First-principles data

At the ωB97X-D3(BJ) level, the precursor complex for gas-phase conversion of CH₃CH₂SH and Si(O)(OSiH₃)₃ into CH₂CH₂SH and Si(OH)(OSiH₃)₃ (doublet; second reactant: a molecular model of a non-bridging oxygen, which is an Si-O radical; surface modeled: silica) shows a C-H distance (bond that the reaction breaks) of 1.10 Å, a C-H Mayer bond order (bond that the reaction breaks) of 0.97, a O-H distance (bond that the reaction forms) of 3.07 Å and a O-H Mayer bond order (bond that the reaction forms) of 0.00.
At the harmonic transition-state theory on RPBE//rev-vdW-DF2 level, cyclo[C(CH₂)CHCHCHCH]* → cyclo[C(CH)CHCHCHCH]* + H* on Rh(111) shows a log10 of the forward rate constant in s⁻¹ (200 °C) of 2.9, a log10 of the forward rate constant in s⁻¹ (300 °C) of 4.7, a log10 of the forward rate constant in s⁻¹ (400 °C) of 5.9, a log10 of the backward rate constant in s⁻¹ (300 °C, per site at unit coverages) of 8.7 and a log10 of the reaction probability per collision from the gas (300 °C) of 0.0.
At the a collision-limit estimate on CCSD(T)//PBE0-D3(BJ) level, the gas-phase reaction Sb(NMe2)2 → Sb(NMe2) + NMe2 (remark: not checked against measurements; a ground state's spin is unsure) shows a log10 of an upper bound on the high-pressure rate constant in s⁻¹ (200 °C) of -3.2, a log10 of an upper bound on the high-pressure rate constant in s⁻¹ (300 °C) of 0.7 and a log10 of an upper bound on the high-pressure rate constant in s⁻¹ (400 °C) of 3.5.
According to DD-PBE0 on HSE06 geometries, the hydrogen-vacancy pair (Hᵢ–V_Ga) in InGaZnO₄ (indium gallium zinc oxide) [P2/m] (Ga/Zn row ordering, -1 charge state, spin-1/2, near-C1 symmetry) (remark: this charge is never the stable one) has a net spin on all the Ga atoms of -0.01 electrons, a net spin on all the H atoms of 0.00 electrons, a net spin on all the In atoms of 0.00 electrons, a net spin on all the O atoms of 0.99 electrons and a net spin on all the Zn atoms of 0.02 electrons.
According to r²SCAN+rVV10//rev-vdW-DF2, the reaction CHCCHCHC* → CHCHC* + CHC* on N-terminated ε-TaN(10-11) (remark: the same calculation in rev-vdW-DF2 missed its lab check; the barrier may be far too high, as the path may not begin at the reactant's lowest pose) has an activation barrier from the adsorbed reactant of 1.29 eV.
At the PBE0-D3(BJ)/SMD//B3LYP-D4 level, OH⁻ attack on GeH(SiH₃)₂–H (molecular model of SiGe) in water with rupture of the Ge–H bond (direct mechanism with no adduct intermediate, 3 additional explicit waters, etchant concentration 1 mol/L) (remark: this method missed its lab check; the change with temperature is unreliable; ωB97M-V's barriers for Ge and SiGe are far above those from measured etch rates) shows a log10 of the Eyring rate per bond in s⁻¹ (80 °C, 1 mol/L of etchant) of -6.2.
At the B3LYP-D4/C-PCM level, the transition state in the aqueous oxidation of the Ge-Ge bond of Ge(GeH3)(OH)2-GeH3 (a cluster model of germanium) by Cl2 (3 further explicit waters, etchant at 1 mol/L, one-step oxidation; at this point: 2 Ge-Cl bonds form, Ge-Ge breaks and Cl-Cl breaks) shows a Ge-Ge distance (bond to the leaving group) of 2.658 Å, a magnitude of the imaginary frequency of 192 cm-1, a Ge-Cl distance (forming bond) of 2.842 Å and an angle between the forming bond and the bond to the leaving group of 61 degrees.
According to rev-vdW-DF2//r²SCAN+rVV10, the reaction CoCp(CO)2 → CoC7H5O2* (in which the surface's Si-N bond parts; CoCp(CO)2 = dicarbonyl(cyclopentadienyl)cobalt) on a-Si₃N₄ slab terminated by NH₂ (4.3 nm⁻²) and NH (4.3 nm⁻²) (1.16 nm² supercell) (remark: r2SCAN+rVV10 missed its lab check on barriers; its edge-sharing tetrahedra may be unusually reactive; one patch of a glass that a learned potential made; the slab has a lower form) has an activation barrier (from the adsorbed state) of 1.41 eV and a transition-state energy (relative to the separated reactants) of 0.77 eV.
According to scalar-relativistic PBE0, the beryllium–nickel neutral-atom pair in isolation (lowest-lying state found, central collision (b = 0), energy in the centre-of-mass frame) (remark: not checked against measurements) has a distance of closest approach (at 1 eV) of 1.381 Å, a distance of closest approach (at 3 eV) of 1.262 Å, a distance of closest approach (at 10 eV) of 1.067 Å, a distance of closest approach (at 30 eV) of 0.865 Å, a distance of closest approach (at 100 eV) of 0.654 Å and a distance of closest approach (at 300 eV) of 0.4658 Å.
According to PBE0-D3(BJ)/SMD//B3LYP-D4, Sn-O bond breaking by acid hydrolysis (H₃O⁺, aqueous) in the Sn(OH)₃-OSn(OH)₃ cluster model of SnO₂ (2 extra explicit H2O, [etchant] = 1 M, hydrolysis pathway) (remark: this method missed its lab check; the metal has fewer neighbors than in many solids, so may react far more easily than its film; the metal may hold too few waters; ωB97M-V's barriers on metals are below measured ones; forms with a further bridge, which can be much lower, were left out) has a Gibbs energy barrier at 25 °C (largest rise from the reactants or any minimum reached first) of 50.6 kJ/mol and a log10 of the Eyring rate per bond in s⁻¹ (25 °C, 1 mol/L of etchant) of 3.9.
According to ωB97M-V//ωB97X-D3(BJ), NiOI → NiO + I (gas phase) (remark: not checked against measurements) has a bond dissociation energy at 0 K of 2.27 eV.
According to r²SCAN, an extra H atom in amorphous Cu50Zr50 (in one cell, at the highest saddle of the easiest endless path, with nearby atoms Cu 1.72, Zr 2.03, Zr 2.05, Zr 2.53 Å away) (remark: a learned potential made the glass) has a Bader charge of H of -0.59 e, a rough partial volume of H of 2.3 Å³, a change in the cell's magnetic moment on adding H of -0.15 μB and a largest displacement of a host atom (one of Zr) of 0.17 Å.
At the B2GP-PLYP-D3(BJ)//ωB97X-D3(BJ) level, the gas-phase DI channel e⁻ + IrS₂ → 2e⁻ + IrS⁺ + S (remark: not checked against measurements) shows a thermochemical threshold energy at 0 K of 13.05 eV.
According to r²SCAN+rVV10, AlN in the NaCl (B1) structure containing 66.7% gallium on the metal sites (zero stress, one Ga₃₂Al₁₆N₄₈ special quasirandom structure (SQS)) has an effective coordination number of Al of 6.0, a mean bond length of Al of 2.051 Å, an effective coordination number of Ga of 6.0, a mean bond length of Ga of 2.090 Å, an effective coordination number of N of 6.0 and a mean bond length of N of 2.076 Å.
According to r²SCAN on r²SCAN+rVV10 geometries, a surface Zr atom (bonded to 6 O, and to S of the adsorbate; 1.8 Å below the adsorbate-free surface's top heavy atom; one of 2 alike) beside reacted H2S (split into SH (on Zr) and H (on O)) on hydroxylated m-ZrO₂(-111) at a bridging OH coverage of 4.5 nm⁻² (adsorbed at a surface density of 0.75 × 10¹⁴ per cm²) (remark: other products may be lower) has a Bader charge of Zr (ground state) of 2.59 e, a Bader charge of Zr (with the core hole, counting its charge) of 2.60 e and a range of the initial-state Zr 3d5/2 shifts over the like atoms (highest less lowest) of 0.35 eV.
At the PBE0-D3(BJ)/SMD//B3LYP-D4 with no outer waters level, the aqueous equilibrium [La(H2O)9]³⁺ + C3H2O4²⁻ ⇌ [La(C3H2O4)(H2O)8]⁺ + H2O (ligand, in any protonation state: malonate) (remark: the same calculation in ωB97M-V/SMD missed its lab check; the method's mean absolute error on like measurements is 8.8 log units) shows a log10 of the binding constant at 25 °C of 9.3.